{"formula": "hexagonal dipotassium diselenide", "sg": "P-62m", "case": "neutral potassium interstitial, 36-atom host supercell", "xc": "HSE06", "remark": "doubtful", "net spin moment of the cell [μB]": 1}
{"formula": "Mg2Ta2Ir3", "sg": "R-3m", "case": "neutral Ta-on-Mg antisite, 28-atom cell", "xc": "PBEsol", "density of states within about 0.4 eV of the Fermi level [states/eV per atom]": 0.440}
{"formula": "(010) orthorhombic SnIn2Pd2RhY3 surface", "sg": "Amm2", "case": "slab thickness = 6.6 Å", "xc": "r2SCAN", "surface energy [J/m2]": 1.43}
{"formula": "(001) monoclinic BiSn2Au6 surface", "sg": "C2/c", "case": "slab thickness = 14.0 Å", "xc": "vdW-DF2", "work function [eV]": 4.52}